First-principles data

crystal; space group; theory; calculated band gap [eV]
Ra2ZrO4; I4/mmm; HISS; 5.33